DFT-r2SCAN gives MnVH₄ (I4₁/amd, tetragonal) an energy to give off H2 of 0.07 eV per molecule and a mass that the first step gives off as H2 of 0.92 %.
DFT-r2SCAN predicts that VCrH4 (P4/mmm) has an energy to give off H2 of 0.12 eV per molecule and a mass that the first step gives off as H2 of 1.88 %.